First-principles data

DFT-r2SCAN predicts that C49 ZrSi2 (ε_biax = +2% in the (010) plane) has a longest distance from Si to its first shell of neighbours of 2.978 Å and a strain normal to the (010) plane of -1.487 %.

rev-vdW-DF2+SOC gives EuOBr (P4/nmm) a density of states within about 0.2 eV of the Fermi level of 1.752 states/eV per atom, a largest spin moment on one atom of 6.034 μB and a largest orbital moment on one atom, in size of 1.116 μB.

CHGNet 0.3.0 (machine-learned potential) gives TiO2(B) (C2/m, No. 12) (ε_[100] = -0.5%, uniaxial) an energy relative to the unstrained cell of 0.133 meV/atom and a uniaxial stress, positive in tension of -0.682 GPa.

DFT (LDA) predicts that Cs2AgBiBr6 (Fm-3m) (at 3 GPa) has a hole mass (harmonic mean over directions) of 0.269 m_e.

DFT-PBEsol gives Au4CuIn4 (I-42m, No. 121) a volume of 20.0 Å³/atom.

vdW-DF gives Cs2CuF4 (I4/mmm, No. 139) a net magnetic moment of 0.14 μB/atom.

vdW-DF2 gives SrGeS3 (Pm-3m, No. 221) a bulk modulus of 46 GPa.

DFT (LDA) gives HfNi2Si2 (I4/mmm) (+1.5% uniaxial strain along [100], other dimensions held) a density of states within about 0.2 eV of the Fermi level of 0.515 states/eV per atom.

DFT (LDA) predicts that CsRbCu2F6 (I422) (at 6 GPa) (remark: doubtful) has a computed band gap of 0.00 eV.

DFT-HSE06 predicts that Nb3CrAl2C2 (P3m1, No. 156) has a volume of 13.5 Å³/atom.

DFT-HSE06 predicts that CaPdAl6 (P4/mmm, No. 123) has a density of states within about 0.2 eV of the Fermi level of 0.240 states/eV per atom.

DFT-r2SCAN gives HfO2 (Pmn2_1, No. 31) (under +1.12% shear between [100] and [010]) (remark: doubtful) a mean electron effective mass of 1.11 m_e.